{"compound": "silver magnesium aluminum sulfide (AgMg2AlS4)", "space_group": "I-42m", "method": "r2SCAN", "highest LO frequency of the IR-active modes [cm-1]": 478}
{"compound": "strontium hafnium oxide (Sr2HfO4)", "space_group": "P42/ncm", "method": "r2SCAN", "E_form [eV atom⁻¹]": -3.4}